Simulation summary

AsPS₄Sb₄ (Cm) was studied in rVV10, where its average volume per atom equals 25 Å^3/atom.
Within MS2, Fe₄Nb₅Pd₂Ti (I4/mmm) (remark: doubtful: it includes the strain energy of another functional's geometry) is found to have a formation energy from the elements of -0.2 eV/atom.
Within DFT (PBEsol), BaCa₂F₆Sr₃ (C2/m) is found to have a polycrystalline longitudinal elastic wave velocity v_l of 4.244 km s⁻¹, a shear sound speed (polycrystalline) of 2.175 km s⁻¹ and an elastic Debye temperature θ_D of 252.9 K.
Within DFT-LDA, AlGaZn₂ (C2/m) is found to have an average volume per atom of 15 Å^3/atom.